DFT results

## Cs₃CoF₅ (space group I4/mcm)
hybrid DFT (HSE06) results
theoretical direct gap E_g^dir: 5.11 eV
density ρ: 4.38 g/cm3
decomposition energy ΔE_d (compound minus competing phases): 15 meV per atom

## (103) Fe₂Co₃ surface (space group I4/mmm)
DFT (r2SCAN) results
specific surface energy: 2.92 J m⁻²

## BaPo (space group Fm-3m)
DFT (r2SCAN) results
atomic volume: 46.7 A^3/atom

## monoclinic YO(OH)
DFT (r2SCAN) results
B_0: 116 GPa

## ordered Mg₀.₇₅Hg₀.₂₅S (space group P4̄3m)
an optimally tuned hybrid with spin-orbit coupling results
theoretical bandgap energy: 3.71 eV

## Mg₄Cu (space group P4/nbm)
DFT (r2SCAN) results
atomic volume: 21.0 A^3/atom

## Cs₂B₆H₆ (space group Fm3̄m)
hybrid DFT (HSE06) results
theoretical bandgap energy: 5.20 eV

## ordered Hg₀.₂Cd₀.₈S (space group R3m)
r2SCAN+rVV10 results
shear elastic modulus: 15 GPa
E-modulus: 43 GPa

## C₆H₁₄N₄ (space group C2/c)
derived from diffusion Monte Carlo on cohesion (with LDA's fixed nodes) and from the RPA on formation and cohesion (on r2SCAN's orbitals) results
cohesive-energy deficit in the random-phase approximation (RPA): 0.20 eV per atom

## 4H-SrMnO₃ (space group P6₃/mmc)
derived from the RPA on the spins' coupling (on r2SCAN+U's orbitals) results
E_FM − E_AFM for the lowest antiparallel configuration (RPA): 104 meV per magnetic atom

## Er₃NiSi₃ (space group C2/m)
ab initio molecular dynamics (r2SCAN, at a learned potential's melting point) results
volume of the solid at the calculated melting point from ab initio molecular dynamics: 20.30 A^3/atom

## ordered Hf₀.₇₅Zr₀.₂₅N (space group Pm3̄m)
DFT (r2SCAN) results
formation enthalpy: -1.89 eV per atom

## Y2FeCo2 (space group Cmce), double counting: fixed, bands: r2scan, kelvin: 600
r2SCAN+DMFT at 600 K with a fixed double counting results
DMFT magnetic-ion character of the band-edge states (lesser of the two edge values, 0 if there is no gap or a broad band defines it): 0.00 %
DMFT lasting moment m averaged over the Fe sites: 1.39 μ_B

## MgZrO₃ (space group R3̄)
hybrid DFT (HSE06) results
theoretical direct gap E_g^dir: 6.34 eV
density ρ: 4.70 g/cm3
decomposition energy ΔE_d (compound minus competing phases): 65 meV per atom

## (001) NaIn₈ surface (space group I4/mmm)
DFT (r2SCAN) results
specific surface energy: 0.38 J m⁻²

## ZnGa₂SiAs₄ (space group I4̄2m)
DFT (r2SCAN) results
B_0: 75 GPa

## BaCo5P3 (space group Cmcm)
DFT (r2SCAN) results
remark: the magnetic order is undecided
largest site-resolved magnetic moment: 1.07 μ_B
net magnetization: 0.28 T
magnitude of the spin polarization at the Fermi level: 30 %
energy gain of the FM state over the most stable alternative spin configuration: 2 meV per magnetic atom

## SbAsSe3 (space group P21/c)
hybrid DFT (HSE06) results
theoretical bandgap energy: 1.70 eV

## BaSrInSbO₆ (space group F4̄3m)
DFT (r2SCAN) results
atomic volume: 13.9 A^3/atom

## SmFe₂Al (space group Pmma)
DFT (r2SCAN) results
atomic volume: 17.9 A^3/atom

## Ca₃P₂ (space group P3̄m1)
DFT (r2SCAN) results
shear elastic modulus: 22 GPa
E-modulus: 57 GPa

## Ba₂ZnSe₃ (space group Pnma)
evGW0 results
theoretical bandgap energy: 3.36 eV

## (150) Ti₂AsH surface (space group Cmcm)
DFT (r2SCAN) results
specific surface energy: 1.56 J m⁻²

## Cd₂MnTe₃ (space group P3m1)
DFT (r2SCAN) results
net magnetic moment μ: 0.00 μB per atom